crystal, system, theory, remark, nuclear quadrupole coupling constant C_Q of ¹⁷O [MHz]
low-density a-InGaZnO₄ (ρ = 5.53 g/cm³), "O atom (bonded to 3 Ga at 1.82 to 2.10 Å), defect-free, melt-quenched sample 1", LAK on r2SCAN geometries, such values missed their lab check; a learned potential made the glass, 4.89